r2SCAN+rVV10 gives the reaction aniline → NHPh* + H* (by N-H scission, opening one of the surface's Si-O bonds) on amorphous SiO2 functionalized with 4.1 Si-CH3 groups per square nanometer (1.45 nm² periodic slab model) (remark: may include the release of crowding strain; one patch of a glass that a learned potential made; the slab may have a lower form) a newly formed H-O bond length in the product of 0.97 Å and a newly formed N-Si bond length in the product of 1.70 Å.